{"compound": "H5As3O10", "space_group": "P-1", "system": "free-standing 2D crystal, 1 layer", "method": "HSE06@PBE", "E_vac − E_VBM [eV]": 9.17}
{"compound": "SnPt2S3Se3", "space_group": "Cm", "system": "free-standing 2D crystal, 2 layers", "method": "PBE+D3(BJ)", "remark": "doubtful", "E_vac − E_VBM [eV]": 5.44}
{"compound": "WSTe", "space_group": "Cm", "system": "free-standing 2D crystal, 2 layers", "method": "PBE+D3(BJ)", "remark": "doubtful", "E_vac − E_VBM [eV]": 5.19}
{"compound": "Cs2NF(100) surface", "space_group": "Imm2", "system": "7.4 Å film", "method": "PBE", "E_vac − E_VBM [eV]": 4.07}
{"compound": "MgZnPI(11-20) surface", "space_group": "P3m1", "system": "8.5 Å film", "method": "PBEsol", "E_vac − E_VBM [eV]": 5.59}
{"compound": "ordered Sn0.5Ge0.5Se", "space_group": "P2_1/m", "system": "free-standing 2D crystal, 4 layers", "method": "vdW-DF-cx", "E_vac − E_VBM [eV]": 4.81}
{"compound": "K2MgMnF6(110) surface", "space_group": "C2/m", "system": "12.4 Å film", "method": "PBE", "E_vac − E_VBM [eV]": 3.47}
{"compound": "ordered Sn0.25Si0.25Ge0.5(11-20) surface", "space_group": "R3m", "system": "8.2 Å film, hydrogen-capped", "method": "PBEsol", "E_vac − E_VBM [eV]": 4.52}
{"compound": "HfSiO4", "space_group": "Cmmm", "system": "(010) surface, 6.5 Å film", "method": "PBE0@PBE", "E_vac − E_VBM [eV]": 9.04}
{"compound": "ordered Sb2S1.5Se1.5", "space_group": "Pmc2_1", "system": "free-standing 2D crystal, 1 layer", "method": "PBE+D3(BJ)", "remark": "doubtful", "E_vac − E_VBM [eV]": 5.46}
{"compound": "BaTeO3(001) surface", "space_group": "P2_1/m", "system": "20.3 Å film", "method": "SCAN", "E_vac − E_VBM [eV]": 5.30}
{"compound": "Al2GeSiO7", "space_group": "Cm", "system": "(010) surface, 7.8 Å film", "method": "PBEsol", "E_vac − E_VBM [eV]": 7.41}
{"compound": "Al4P2AsSb", "space_group": "R3m", "system": "(11-20) surface, 8.1 Å film", "method": "PBE", "E_vac − E_VBM [eV]": 5.17}
{"compound": "MoSe2", "system": "free-standing 2D crystal", "method": "HSE06@PBE", "E_vac − E_VBM [eV]": 5.42}
{"compound": "SnSSe(110) surface", "space_group": "Imma", "system": "10.6 Å film", "method": "PBE", "E_vac − E_VBM [eV]": 5.80}
{"compound": "orthorhombic SiP", "system": "free-standing 2D crystal, 2 layers", "method": "optB88-vdW", "E_vac − E_VBM [eV]": 5.77}
{"compound": "ErTaO4(100) surface", "space_group": "I-4m2", "system": "4.0 Å film", "method": "PBEsol", "E_vac − E_VBM [eV]": 6.20}
{"compound": "In2SeS", "space_group": "Cm", "system": "sheet, 2 layers", "method": "vdW-DF-cx", "E_vac − E_VBM [eV]": 5.78}
{"compound": "ordered Si0.5Ge0.5(11-20) surface", "space_group": "P-3m1", "system": "7.9 Å film, hydrogen-capped", "method": "LDA", "E_vac − E_VBM [eV]": 4.90}
{"compound": "ordered AlP0.4As0.6(11-20) surface", "space_group": "R3m", "system": "8.0 Å film", "method": "RPBE", "E_vac − E_VBM [eV]": 5.43}
{"compound": "rhombohedral BN", "system": "free-standing 2D crystal, 4 layers", "method": "rev-vdW-DF2", "remark": "doubtful", "E_vac − E_VBM [eV]": 6.04}
{"compound": "SnGeSi(11-20) surface", "space_group": "P3m1", "system": "4.2 Å film, hydrogen-capped", "method": "PBEsol", "E_vac − E_VBM [eV]": 4.94}
{"compound": "ordered Ga0.75Al0.25P0.5As0.5(010) surface", "space_group": "Cm", "system": "6.0 Å film", "method": "PBE", "E_vac − E_VBM [eV]": 5.28}
{"compound": "body-centered tetragonal ZnO(100) surface", "system": "5.5 Å film", "method": "LDA", "E_vac − E_VBM [eV]": 5.66, "measured": "ZnO (P63mc): ionisation energy = 7.3 eV (n-type, photoelectric emission)"}
{"compound": "ordered Ge0.5Si0.5O2(100) surface", "space_group": "Cmmm", "system": "15.2 Å film", "method": "WC", "E_vac − E_VBM [eV]": 7.93}
{"compound": "LaZnSbO", "system": "(100) film, about 8 Å thick (on the ordered crystal's own axes)", "method": "HSE06", "E_vac − E_VBM [eV]": 3.30}
{"compound": "Sn2S3Se", "system": "Zr substituting for Sn (next to 5 S and 1 Se) in a sheet, 1 in 12", "method": "PBEsol", "E_vac − E_VBM [eV]": 6.18}
{"compound": "Al2PAs", "space_group": "P3m1", "system": "(11-20) surface, 5.9 Å film", "method": "PBE+D3", "E_vac − E_VBM [eV]": 5.45}
{"compound": "ordered Zr0.75Ti0.25Se2", "space_group": "Pmm2", "system": "free-standing 2D crystal, 1 layer", "method": "r2SCAN+D3(BJ)", "remark": "doubtful", "E_vac − E_VBM [eV]": 6.10}
{"compound": "beta-PtI2", "space_group": "P21/c", "system": "(010) surface, 12.8 Å film", "method": "RPBE", "E_vac − E_VBM [eV]": 5.38}
{"compound": "GeTiO3", "system": "free-standing 2D crystal", "method": "PBEsol", "E_vac − E_VBM [eV]": 5.69}
{"compound": "Sb2S3", "space_group": "C2/m", "system": "sheet, 2 layers", "method": "revPBE+D3(BJ)", "E_vac − E_VBM [eV]": 5.98}